Simulation summary

Bi3Ir3O11 (Pn-3, #201) by r2SCAN => electrons per atom (filled shells, O 2p) 4.9, band centre from the Fermi level (filled shells, O 2p) -4.55 eV